First-principles data

monoclinic uranyl bromide [C2/m, monoclinic] by r²SCAN+U → calculated band gap 1.8 eV
orthorhombic AuLuPbSe3 [Cmcm, orthorhombic] by rev-vdW-DF2 → calculated band gap 0.7 eV